Computed values

crystal; functional; remark; ΔE_hcp-fcc [eV]
one molybdenum adatom on a 1×1 commensurate cobalt overlayer two atomic layers thick on Rh(111); DFT-PBEsol; "functionals disagree on its spin; the added element's arrangement is assumed"; -0.370